TASK gives O interstitial near the m-ZrO₂(001)/a-SiO₂ interface (3.6 Å into the monoclinic ZrO2 from interface 1, bonded to 1 O + 3 Zr at charge +2, bonded to 3 Zr at charge -2) (remark: one site in one model; a metastable level in HSE06; the defect moves or rebonds away from this site; its depth differs with its charge; the same calculation in HSE06 missed its lab check) an Et − EV (+1/0, m-ZrO₂) of 0.36 eV and an Et − EV (0/-1, m-ZrO₂) of 1.91 eV.